Simulation summary

Task: estimate the r2SCAN result for the 193Ir Mössbauer effect in Bi1 Hf1 Ir1 O6 (space group P-31c, No. 163).
Answer: quadrupolar splitting for Ir 1.30 mm/s, zz component of the Ir electric-field-gradient tensor in its principal axis system 8.40 ×10²¹ V/m² and quadrupole asymmetry parameter for iridium 0.00

Task: estimate the r2SCAN result for Ba3 O9 Sc1 Zr2 (space group P-3m1, No. 164).
Answer: Curie temperature 69 K, stiffness constant D in the magnon dispersion E = Dq² 524 meV Å² and exchange stiffness A 0.93 pJ/m

Q: What does r²SCAN + SOC give for ScHfFe2 (space group Fm-3m)?
A: The mL(Fe) with spins along the a direction is 0.049 Bohr magnetons.

Task: estimate the r2SCAN result for ZrIrB4 (space group Pbam).
Answer: Ir quadrupolar coupling constant CQ (absolute value) 41.0 MHz and highest ν_NQR(Ir) 21.2 MHz

Task: estimate the r²SCAN+rVV10 result for copper aluminum diselenide (101) (I-42d)/magnesium germanium phosphide (101) (I-42d), coincidence cell 2.
Answer: ideal work of separation 0.78 J/m² and interface dipole Δ 0.63 eV

Task: estimate the r2SCAN result for Cr4 Cu1 Fe1 S4 Se4 (space group F-43m, No. 216).
Answer: Curie temperature 162 K, Curie-Weiss temperature θCW -276 K, magnon bandwidth W 64 meV, stiffness constant D in the magnon dispersion E = Dq² 122 meV Å² and exchange stiffness A 1.3 pJ/m
Experiment gives Cu0.5Fe0.5Cr2S2Se2 (alloy, spinel, Fd-3m) a Curie temperature of 290 K (polycrystal, measured at 5 kOe).

Q: What does r2SCAN give for Cu1 Ir1 Zn4 (space group Cmcm, No. 63)?
A: The zz component of the Ir electric-field-gradient tensor in its principal axis system is -3.34 ×10²¹ V/m², the quadrupole asymmetry parameter for iridium is 0.65, the Ir quadrupolar coupling constant CQ (absolute value) is 65.9 MHz and the highest ν_NQR(Ir) is 35.2 MHz.

Task: estimate the r²SCAN+rVV10 result for Hg3ReF6 (space group C2/m).
Answer: density of states at the Fermi level 0.22 per eV per atom and bare electronic specific heat coefficient γ 5.2 mJ/(mol K²)